Computed values

When the calcium gallium nitride Ca3GaN3 (space group P63/m, #176) is calculated with r²SCAN, the avg. on-site spring constant k of Ca is 124 N/m, the avg. on-site spring constant k of Ga is 291 N/m and the avg. on-site spring constant k of N is 166 N/m.
When sodium silicide (NaSi) (space group C2/c, #15) is calculated with r²SCAN, the avg. on-site spring constant k of Na is 28 N/m and the avg. on-site spring constant k of Si is 131 N/m.
We ran r²SCAN on GdInO3 (space group P63cm) and found that its avg. on-site spring constant k of Gd is 209 N/m, its avg. on-site spring constant k of In is 287 N/m and its avg. on-site spring constant k of O is 169 N/m.
We ran r²SCAN on NaNd3GeS7 (space group P63) and found that its avg. on-site spring constant k of Na is 74 N/m, its avg. on-site spring constant k of Nd is 113 N/m, its avg. on-site spring constant k of Ge is 266 N/m and its avg. on-site spring constant k of S is 118 N/m.
We ran r²SCAN+rVV10 on bismuth telluride (Bi2Te3) (space group R3m, #160) and found that its avg. on-site spring constant k of Bi is 73 N/m and its avg. on-site spring constant k of Te is 67 N/m.
We ran r²SCAN on the calcium lanthanum ruthenium oxide Ca2LaRuO6 (space group P-1, #2) and found that its avg. on-site spring constant k of Ca is 139 N/m, its avg. on-site spring constant k of La is 178 N/m, its avg. on-site spring constant k of Ru is 554 N/m and its avg. on-site spring constant k of O is 170 N/m.
We ran r²SCAN on the scandium cobalt silicide Sc3Co2Si3 (space group Cmcm, #63) and found that its avg. on-site spring constant k of Sc is 127 N/m, its avg. on-site spring constant k of Co is 153 N/m and its avg. on-site spring constant k of Si is 175 N/m.
We ran r²SCAN+U on perovskite TlCoF3 and found that its avg. on-site spring constant k of Tl is 44 N/m, its avg. on-site spring constant k of Co is 173 N/m and its avg. on-site spring constant k of F is 73 N/m.
When NiGeTeO6 (space group P-31c, #163) is calculated with r²SCAN+U, the avg. on-site spring constant k of Ni is 133 N/m, the avg. on-site spring constant k of Ge is 449 N/m, the avg. on-site spring constant k of Te is 780 N/m and the avg. on-site spring constant k of O is 269 N/m.
We ran r²SCAN+U on SnNbMoO6 (space group P42nm) and found that its avg. on-site spring constant k of Sn is 400 N/m, its avg. on-site spring constant k of Nb is 401 N/m, its avg. on-site spring constant k of Mo is 356 N/m and its avg. on-site spring constant k of O is 218 N/m.
We ran r²SCAN on the lithium holmium oxide LiHoO2 (space group P21/c, #14) and found that its avg. on-site spring constant k of Li is 72 N/m, its avg. on-site spring constant k of Ho is 278 N/m and its avg. on-site spring constant k of O is 168 N/m.
We ran r²SCAN on AgGa3As2Se2 (space group P-4m2, #115) and found that its avg. on-site spring constant k of Ag is 49 N/m, its avg. on-site spring constant k of Ga is 148 N/m, its avg. on-site spring constant k of As is 185 N/m and its avg. on-site spring constant k of Se is 122 N/m.
We ran r²SCAN+rVV10 on the potassium bismuth selenide K2Bi8Se13 (space group C2/m, #12) and found that its avg. on-site spring constant k of K is 27 N/m, its avg. on-site spring constant k of Bi is 88 N/m and its avg. on-site spring constant k of Se is 76 N/m.
We ran r²SCAN+rVV10 on thorium nitride iodide (ThNI) (space group P4/nmm, #129) and found that its avg. on-site spring constant k of Th is 267 N/m, its avg. on-site spring constant k of N is 195 N/m and its avg. on-site spring constant k of I is 48 N/m.
When the nickel cobalt gallium oxide NiCoGaO4 (space group P4122, #91) is calculated with r²SCAN+U, the avg. on-site spring constant k of Ni is 250 N/m, the avg. on-site spring constant k of Co is 481 N/m, the avg. on-site spring constant k of Ga is 320 N/m and the avg. on-site spring constant k of O is 257 N/m.
We ran r²SCAN on B19 TiAu martensite and found that its avg. on-site spring constant k of Ti is 103 N/m and its avg. on-site spring constant k of Au is 113 N/m.
When the yttrium manganese sulfide YMnS3 (space group Pnma, #62) is calculated with r²SCAN, the avg. on-site spring constant k of Y is 111 N/m, the avg. on-site spring constant k of Mn is 134 N/m and the avg. on-site spring constant k of S is 108 N/m.
We ran r²SCAN on Sr6CdHf(BO3)6 (space group R-3, #148) and found that its avg. on-site spring constant k of Sr is 112 N/m, its avg. on-site spring constant k of Cd is 127 N/m, its avg. on-site spring constant k of Hf is 438 N/m, its avg. on-site spring constant k of B is 613 N/m and its avg. on-site spring constant k of O is 301 N/m.
When the strontium tin sulfide SrSnS3 (space group Pnma, #62) is calculated with r²SCAN, the avg. on-site spring constant k of Sr is 63 N/m, the avg. on-site spring constant k of Sn is 166 N/m and the avg. on-site spring constant k of S is 106 N/m.
We ran r²SCAN+rVV10 on the cesium barium uranium sulfide Cs2Ba2US6 (space group C2/m, #12) and found that its avg. on-site spring constant k of Cs is 28 N/m, its avg. on-site spring constant k of Ba is 80 N/m, its avg. on-site spring constant k of U is 333 N/m and its avg. on-site spring constant k of S is 84 N/m.
When ZnAs (space group Pbca) is calculated with r²SCAN, the avg. on-site spring constant k of Zn is 79 N/m and the avg. on-site spring constant k of As is 149 N/m.
We ran r²SCAN on Ca2AlGeP (space group P21/m, #11) and found that its avg. on-site spring constant k of Ca is 72 N/m, its avg. on-site spring constant k of Al is 132 N/m, its avg. on-site spring constant k of Ge is 106 N/m and its avg. on-site spring constant k of P is 106 N/m.
We ran r²SCAN+rVV10 on tetradymite (Bi2Te2S) (space group R-3m) and found that its avg. on-site spring constant k of Bi is 84 N/m, its avg. on-site spring constant k of Te is 82 N/m and its avg. on-site spring constant k of S is 52 N/m.
We ran r²SCAN on monoclinic copper niobate (space group P21/c, #14) and found that its avg. on-site spring constant k of Cu is 184 N/m, its avg. on-site spring constant k of Nb is 499 N/m and its avg. on-site spring constant k of O is 223 N/m.
When Cd2SnSiAs4 (space group I-4, #82) is calculated with r²SCAN+rVV10, the avg. on-site spring constant k of Cd is 90 N/m, the avg. on-site spring constant k of Sn is 168 N/m, the avg. on-site spring constant k of Si is 200 N/m and the avg. on-site spring constant k of As is 158 N/m.
When the strontium chromium protactinium sulfide Sr2CrPaS6 (space group P21/c, #14) is calculated with r²SCAN, the avg. on-site spring constant k of Sr is 64 N/m, the avg. on-site spring constant k of Cr is 152 N/m, the avg. on-site spring constant k of Pa is 273 N/m and the avg. on-site spring constant k of S is 106 N/m.
We ran r²SCAN+rVV10 on C2H4K2N8O2 (space group P21/c, #14) and found that its avg. on-site spring constant k of K is 41 N/m, its avg. on-site spring constant k of C is 839 N/m, its avg. on-site spring constant k of O is 513 N/m, its avg. on-site spring constant k of N is 587 N/m and its avg. on-site spring constant k of H is 250 N/m.
When the barium tin vanadium fluoride BaSn2VF8 (space group P-1, #2) is calculated with r²SCAN+U, the avg. on-site spring constant k of Ba is 87 N/m, the avg. on-site spring constant k of Sn is 174 N/m, the avg. on-site spring constant k of V is 223 N/m and the avg. on-site spring constant k of F is 83 N/m.
When wollastonite (calcium metasilicate) (space group P-1, #2) is calculated with r²SCAN, the avg. on-site spring constant k of Ca is 142 N/m, the avg. on-site spring constant k of Si is 752 N/m and the avg. on-site spring constant k of O is 315 N/m.
We ran r²SCAN+rVV10 on the rubidium dysprosium chloride RbDy2Cl7 (space group Pnma, #62) and found that its avg. on-site spring constant k of Rb is 21 N/m, its avg. on-site spring constant k of Dy is 167 N/m and its avg. on-site spring constant k of Cl is 74 N/m.
When Sc2Hf3N4 (space group P-3m1) is calculated with r²SCAN, the avg. on-site spring constant k of Sc is 222 N/m, the avg. on-site spring constant k of Hf is 239 N/m and the avg. on-site spring constant k of N is 201 N/m.
We ran r²SCAN on the barium manganese phosphide BaMn2P2 (space group I4/mmm, #139) and found that its avg. on-site spring constant k of Ba is 49 N/m, its avg. on-site spring constant k of Mn is 126 N/m and its avg. on-site spring constant k of P is 121 N/m.